Calculated properties

r2SCAN gives an O atom (bonded to 3 In at 2.06 to 2.10 Å) in amorphous InGaZnO₄ quenched at 3 K/ps (defect-free, quenched sample 7) (remark: such values missed their lab check; a learned potential made the glass) a quadrupole coupling C_Q of ¹⁷O of 4.72 MHz and a field-gradient asymmetry η of 0.78.